| crystal | symmetry | theory | theoretical Eg (direct) [eV] | theoretical E_gap with SO coupling [eV] |
|---|---|---|---|---|
| CaZn(SO4)2 | P-3 | HSE | 7.56 | 7.26 |